- AlRuCl7 in P-1: r²SCAN+rVV10 formation energy per atom -1.21 eV per atom
- RbGeH$_{3}$ (germylrubidium) in R3m: HSE06 theoretical min. direct gap 2.79 eV
- RbRh$_{2}$P$_{2}$ in I4/mmm: r2SCAN mean atomic volume 21.1 A^3/atom
- YOF (yttrium oxyfluoride) in R$\bar{3}$m, treated as non-magnetic: HSE06+D3 formation energy per atom -4.09 eV per atom
- alpha-manganese sulphate: r²SCAN+rVV10 formation energy per atom -1.77 eV per atom [experiment: formation enthalpy = -1064 kJ/mol, or -1.838 eV/atom (298 K)]
- TlHg2AsBr2 in I-42d: HSE06 theoretical min. direct gap 1.83 eV
- Ag$_{3}$SbS$_{4}$ in I$\bar{4}$2m: r2SCAN net magnetic moment μ 0.00 Bohr magnetons per atom
- YMgCo$_{4}$ in F$\bar{4}$3m: r2SCAN crystal density 6.70 g/cm³, atomisation energy per atom 4.19 eV per atom, total density of states (TDOS) at E$_{F}$ 1.076 per eV per atom
- RbBaTl$_{4}$ in P6/mmm: r2SCAN crystal density 7.64 g/cm³, decomposition energy (negative if stable) 26 meV atom⁻¹, atomisation energy per atom 2.16 eV per atom, total density of states (TDOS) at E$_{F}$ 0.41 per eV per atom
- Mn$_{2}$RuO$_{6}$ in P4$_{2}$/mnm: a test of r²SCAN+U's magnetic order (no splitting calculated) average altermagnetic spin splitting (HSE06) 0.000 eV
- ZrCoH3 in Cmcm, no spin: PBE shear modulus of elasticity 67 GPa, elastic modulus (E) 177 GPa
- Na3PO4 in I-42d: the RPA on the volume (on PBEsol's orbitals) RPA equilibrium volume 11.84 A^3/atom